formula & case & functional & remark & result \\
\hline
amorphous TiO$_{2}$ with 4.1×10¹⁴ OH/cm² & reaction C6H6N* + H* → aniline at a full inhibitor layer of aniline (bound by aniline + OH* → C6H6N* + H2O; 2.7 per nm²), 1.46 nm² periodic slab model & optB88-vdW//r²SCAN+rVV10 & r2SCAN+rVV10 missed its lab check on layers' densities and losses; one patch of a glass that a learned potential made & activation energy barrier 0.49 eV; reaction energy with products adsorbed -0.29 eV; reaction energy to the separated products 1.19 eV; gaseous product desorption energy 1.47 eV \\
bare W(110) surface & reaction AlMe3 → C3H8Al* + H* (by C-H scission; AlMe3 = trimethylaluminium), 1.13 nm² periodic slab model & rev-vdW-DF2//r²SCAN+rVV10 & r2SCAN+rVV10 missed its lab check on barriers; a lower path may exist & E$_{a}$ from the adsorbed state 0.43 eV; saddle-point energy relative to the isolated reactants -1.41 eV \\
Cl-terminated Ge(100)-(2×1), one Cl per dimer atom & etch step (*Ge)2(*GeCl)GeCl → the surface without it + GeCl2(g) (GeCl2 leaving, with its neighbour's Cl), in-plane supercell area: 1.28 nm2 & HSE06-D3(BJ)//r²SCAN+rVV10 & r2SCAN+rVV10 missed its lab check on barriers; a lower path may exist; for the first to leave a perfect terrace; the products lie above the transition state; the saddle covers only part of the step & activation energy E$_{a}$ 2.86 eV; overall activation barrier including product desorption (maximum energy increase from any state to a subsequent one) 3.90 eV \\
hydrogenated amorphous silicon, with 10% H (modelled as H12Si108) & reaction Si-H + HF → Si-F + H2 of one molecule with one Si-H bond, at one 1.49 Å bond picked as typical, with the attacked Si bonded to 2 H and 2 Si, and the leaving H to 1 Si & rev-vdW-DF2 on r²SCAN+rVV10 geometries & barely checked against measurements; a learned potential made the glass; probably about 0.2 eV too low, to judge by coupled cluster on molecules & activation energy E$_{a}$ from the lowest-energy pre-reaction state at the bond 0.89 eV \\
H-terminated Si(100)-(2×1), one H per surface dimer atom & reaction HfCp2Cl2 → Hf(C5H5)2Cl* + Cl* (opening one of the surface's Si-Si bonds; HfCp2Cl2 = dichlorobis(cyclopentadienyl)hafnium), 1.18 nm² periodic slab model & optB88-vdW//r²SCAN+rVV10 & r2SCAN+rVV10 missed its lab check on barriers; a lower path may exist; the saddle may be that of another motion & E$_{a}$ from the adsorbed state 2.10 eV; saddle-point energy relative to the isolated reactants 1.36 eV \\
bare Cu(100) surface & reaction SiMe3(NMe2) → SiMe3* + NMe2* (dissociative adsorption), 1.01 nm² simulation cell & r²SCAN+rVV10 & this method missed its lab check on barriers; a lower path may exist & activation barrier from the adsorbed state 1.70 eV; energy of the transition state above the separated reactants 0.62 eV; activation energy for the back reaction 1.44 eV; ΔE‡_overall, largest rise from any state to a subsequent one 1.70 eV \\
α-quartz SiO2(0001) with 9.7 geminal silanols per nm² & etch step (*O)2Si(OH)2 + HBr(g) → (*O)2SiBr(OH) + H2O(g) (HBr replacing OH), 1.44 nm² cell & rev-vdW-DF2//r²SCAN+rVV10 & r2SCAN+rVV10 missed its lab check on barriers & intrinsic activation energy (relative to the adsorbed reactant) 0.99 eV; ΔE$_{TS}$ (relative to the separated reactants) 0.78 eV; backward barrier from the adsorbed product state 0.40 eV; overall activation barrier including product desorption (maximum energy increase from any state to a subsequent one) 0.99 eV \\
otherwise H-covered Si(001)-(2×1) with SB steps (rebonded) & reaction SiH3CH3(g) → SiH2CH3* + H* (dissociative adsorption) at two neighbouring rebonded atoms at a step's foot (bare Ge and bare Ge), 4.73 nm² simulation cell & rev-vdW-DF2//r²SCAN+rVV10 & r2SCAN+rVV10 missed its lab check on barriers & activation barrier from the adsorbed state 0.25 eV; energy of the transition state above the separated reactants -0.36 eV; activation energy for the back reaction 1.53 eV \\
fluorinated m-HfO$_{2}$($\bar{1}$11) with 18.3 F/nm² & etch step *HfF4 + HCl(g) → *HfF4-Cl + H (on 1 O) (HCl splitting its H-Cl bond), one Hf at the site coordinated before the step to O at 1.96, 1.98 and 2.22 Å and F at 2.01, 2.05, 2.14 and 2.34 Å, 1.31 nm² simulation cell & RPBE//r²SCAN+rVV10 & not checked against measurements; the surface is metastable, as it has a lower form & intrinsic activation energy (relative to the adsorbed reactant) 1.62 eV; ΔE$_{TS}$ (relative to the separated reactants) 1.88 eV; energy barrier for the back reaction -0.07 eV; max_(i<j) (E$_{j}$ − E$_{i}$) along the reaction path 1.95 eV \\
β-ZrF$_{4}$ (100) surface & ligand transfer F* + SiCl(CH3)3 → Cl* + SiF(CH3)3, which hands Cl to a top Zr atom (originally bonded to 6 F), in-plane supercell area: 1.54 nm2 & HSE06-D3(BJ)//r²SCAN+rVV10 & r2SCAN+rVV10 missed its lab check on barriers; a lower path may exist & intrinsic activation energy (relative to the adsorbed reactant) 1.03 eV; ΔE$_{TS}$ (relative to the separated reactants) 0.01 eV; backward barrier from the adsorbed product state 0.99 eV; overall activation barrier including product desorption (maximum energy increase from any state to a subsequent one) 1.03 eV \\
amorphous Al$_{2}$O$_{3}$ with 7.2×10¹⁴ OH/cm² & reaction C4H12NOSi* + H2O → C4H13NOSi + OH* at a full inhibitor layer of bis(dimethylamino)dimethylsilane (bound by SiMe2(NMe2)2 + H* → SiC4H12N* + C2H7N; 1.8 per nm²), 1.11 nm² periodic slab model & r²SCAN+rVV10 & this method missed its lab check on layers' densities and losses; one patch of a glass that a learned potential made; the slab has a lower form & E$_{a}$ from the adsorbed state 1.18 eV; saddle-point energy relative to the isolated reactants 0.30 eV; ΔE, separated reactants → adsorbed products 0.27 eV; E(separated products) − E(separated reactants) 0.99 eV; gaseous product desorption energy 0.72 eV \\
Cl-covered Si(001)-(2×1) whose reaction site has one C atom directly underneath & reaction SiCl2(g) + Cl* → SiCl3* (insertion in a surface bond) at a surface Si atom, 2.36 nm² simulation cell & r²SCAN+rVV10 & not checked against measurements & activation barrier from the adsorbed state 0.29 eV; energy of the transition state above the separated reactants -0.02 eV; activation energy for the back reaction 1.36 eV; ΔE‡_overall, largest rise from any state to a subsequent one 0.29 eV \\